Calculated properties

Calculations on CuS₆ScTi₂ (P312, no. 149) with DFT-r2SCAN yield a bulk elastic modulus of 64 GPa.

Calculations on 4H-AlN (P63mc) with DFT-r2SCAN yield a bulk elastic modulus of 211 GPa. Experiment gives AlN (wurtzite, P63mc) a bulk modulus of 210 GPa (300 K).

Calculations on CoSi₂W₄ (Cmmm, no. 65) with DFT-r2SCAN yield a bulk elastic modulus of 298 GPa.

With r²SCAN+rVV10, we obtain for Ca2CuCl5 (P-1) a bulk elastic modulus of 24 GPa.

Calculations on As₃BiGa₆Ge₂ (Cm, no. 8) with DFT-r2SCAN yield a bulk elastic modulus of 60 GPa.

Calculations on F₂Sn (Pbcn, no. 60) with DFT-r2SCAN yield a bulk elastic modulus of 15 GPa. Experimentally, F2Sn (monoclinic, C2/c) has a bulk modulus of 17.19 GPa (single crystal, 293 K, adiabatic, Hill average of single-crystal constants, ultrasonic pulse).

With r²SCAN+rVV10, we obtain for Sn2AsTe (P2/m) a bulk elastic modulus of 36 GPa.

With r²SCAN+rVV10, we obtain for monoclinic InS₂Tl a bulk elastic modulus of 25 GPa.